Crystal & Symmetry & Case & Method & Energy given off on taking up N2 by the RPA [eV per molecule] \\
\hline
YPtGe & Pnma & reaction: uptake_N2 & the RPA on a reaction (on r²SCAN's orbitals) & 2.22 \\